Computed values

Formula, Space group, Case, Method, Remark, Result
HfNi3, "Pm-3m, no. 221", on the lattice of HfIr3, PBEsol+DMFT, -, max. long-lived d moment (PM state) 0.022 Bohr magnetons; max. instantaneous d moment 1.030 Bohr magnetons; quasiparticle mass renormalization 1.247
FeIn, "P6/mmm, no. 191", -, PBEsol+DMFT, -, max. long-lived d moment (PM state) 1.985 Bohr magnetons; max. instantaneous d moment 2.423 Bohr magnetons
TiRuAl2, "F-43m, no. 216", -, PBEsol+DMFT, -, max. long-lived d moment (PM state) 0.042 Bohr magnetons; max. instantaneous d moment 1.615 Bohr magnetons
ScZrNi2, "Fm-3m, no. 225", -, PBEsol+DMFT, -, max. long-lived d moment (PM state) 0.072 Bohr magnetons; max. instantaneous d moment 1.032 Bohr magnetons; quasiparticle mass renormalization 1.152
YTi5Al4, "P4/mmm, no. 123", on the lattice of YSc5Al4, PBEsol+DMFT, -, max. long-lived d moment (PM state) 0.843 Bohr magnetons; max. instantaneous d moment 1.832 Bohr magnetons; quasiparticle mass renormalization 1.532
Ba2CrTeO6, "Fm-3m, no. 225", -, PBEsol+DMFT, -, max. long-lived d moment (PM state) 3.308 Bohr magnetons; max. instantaneous d moment 3.458 Bohr magnetons
TaRhRu2, "I-4m2, no. 119", on the lattice of TaRhCu2, PBEsol+DMFT, -, max. long-lived d moment (PM state) 0.109 Bohr magnetons; max. instantaneous d moment 1.529 Bohr magnetons; quasiparticle mass renormalization 1.136
ordered MoS0.5Te1.5, "P-3m1, no. 164", -, PBEsol+DMFT, -, max. long-lived d moment (PM state) 0.103 Bohr magnetons; max. instantaneous d moment 1.782 Bohr magnetons
spinel MgTi2O4, -, +1% uniaxial strain along [001], PBEsol+DMFT, -, max. long-lived d moment (PM state) 0.394 Bohr magnetons; max. instantaneous d moment 1.346 Bohr magnetons; quasiparticle mass renormalization 1.742
CaNiC, "P4_2/mmc, no. 131", -, PBEsol+DMFT, -, max. long-lived d moment (PM state) 0.069 Bohr magnetons; max. instantaneous d moment 1.042 Bohr magnetons; quasiparticle mass renormalization 1.161
Zr3Ti3Ge2As, "P-62m, no. 189", -, PBEsol+DMFT, -, max. long-lived d moment (PM state) 0.073 Bohr magnetons; max. instantaneous d moment 1.638 Bohr magnetons; quasiparticle mass renormalization 1.105
Sr2YScNi4Zn2, "C222, no. 21", on the lattice of Sr2YScPt4Zn2, PBEsol+DMFT, -, max. long-lived d moment (PM state) 0.049 Bohr magnetons; max. instantaneous d moment 0.946 Bohr magnetons; quasiparticle mass renormalization 1.161
TaRuAs, F-43m, -1.5% biaxial strain in the (111) plane, PBEsol+DMFT, -, max. long-lived d moment (PM state) 0.062 Bohr magnetons; max. instantaneous d moment 1.449 Bohr magnetons
Fe6TlGe, "P4/mmm, no. 123", -, PBEsol+DMFT, -, max. long-lived d moment (PM state) 2.213 Bohr magnetons; max. instantaneous d moment 2.543 Bohr magnetons
Ba2HfPdO6, "Fm-3m, no. 225", -, PBEsol+DMFT, -, max. long-lived d moment (PM state) 0.019 Bohr magnetons; max. instantaneous d moment 1.102 Bohr magnetons
Heusler MnRh2Al, -, -, PBEsol+DMFT, -, max. long-lived d moment (PM state) 3.882 Bohr magnetons; max. instantaneous d moment 4.002 Bohr magnetons
TaMoAu2, Pmmm, -, PBEsol+DMFT, -, max. long-lived d moment (PM state) 0.234 Bohr magnetons; max. instantaneous d moment 1.789 Bohr magnetons; quasiparticle mass renormalization 1.106
L12 TiIr3, -, -, PBEsol+DMFT, -, max. long-lived d moment (PM state) 0.075 Bohr magnetons; max. instantaneous d moment 1.565 Bohr magnetons; quasiparticle mass renormalization 1.015
MoNiAs, P-62m, -, PBEsol+DMFT, -, max. long-lived d moment (PM state) 0.208 Bohr magnetons; max. instantaneous d moment 1.794 Bohr magnetons; quasiparticle mass renormalization 1.223
Cu2CoHfSe4, I-42m, -, PBEsol+DMFT, -, max. long-lived d moment (PM state) 2.767 Bohr magnetons; max. instantaneous d moment 2.822 Bohr magnetons
La2RuPtSi6, "Amm2, no. 38", -, PBEsol+DMFT, -, max. long-lived d moment (PM state) 0.063 Bohr magnetons; max. instantaneous d moment 1.393 Bohr magnetons; quasiparticle mass renormalization 1.019
Ta2NbSi3C6, P3m1, -, PBEsol+DMFT, -, max. long-lived d moment (PM state) 0.107 Bohr magnetons; max. instantaneous d moment 1.608 Bohr magnetons; quasiparticle mass renormalization 1.027
CaMn2As2, "P-3m1, no. 164", +2% biaxial strain in the (0001) plane, PBEsol+DMFT, not the ground state, max. long-lived d moment (PM state) 4.100 Bohr magnetons; max. instantaneous d moment 4.174 Bohr magnetons
CoSiP2, "C2, no. 5", -, PBEsol+DMFT, -, max. long-lived d moment (PM state) 0.258 Bohr magnetons; max. instantaneous d moment 1.419 Bohr magnetons; quasiparticle mass renormalization 1.389
VPb2I6, C2/m, -, PBEsol+DMFT, -, max. long-lived d moment (PM state) 3.011 Bohr magnetons; max. instantaneous d moment 3.091 Bohr magnetons
AlNiP, "P6_3/mmc, no. 194", on the lattice of MgNiP, PBEsol+DMFT, -, max. long-lived d moment (PM state) 0.054 Bohr magnetons; max. instantaneous d moment 0.980 Bohr magnetons; quasiparticle mass renormalization 1.141
MoSn3S7Se, P3m1, -, PBEsol+DMFT, -, max. long-lived d moment (PM state) 0.742 Bohr magnetons; max. instantaneous d moment 1.995 Bohr magnetons; quasiparticle mass renormalization 1.643
Hf4RhAg, "P4/mmm, no. 123", -, PBEsol+DMFT, -, max. long-lived d moment (PM state) 0.078 Bohr magnetons; max. instantaneous d moment 1.222 Bohr magnetons; quasiparticle mass renormalization 1.032
L12 titanium trialuminide, "Pm-3m, no. 221", -, PBEsol+DMFT, -, max. long-lived d moment (PM state) 0.174 Bohr magnetons; max. instantaneous d moment 1.655 Bohr magnetons; quasiparticle mass renormalization 1.128
HfNi2Si2, "I4/mmm, no. 139", -, PBEsol+DMFT, -, max. long-lived d moment (PM state) 0.048 Bohr magnetons; max. instantaneous d moment 0.963 Bohr magnetons; quasiparticle mass renormalization 1.135
L21 MnFe2Ga, Fm-3m, -, PBEsol+DMFT, not the ground state, max. long-lived d moment (PM state) 2.904 Bohr magnetons; max. instantaneous d moment 3.218 Bohr magnetons
Cu3AlS4, "I-42m, no. 121", "+2.25% uniaxial strain along [001], other dimensions held", PBEsol+DMFT, -, max. long-lived d moment (PM state) 0.037 Bohr magnetons; max. instantaneous d moment 0.485 Bohr magnetons; quasiparticle mass renormalization 1.034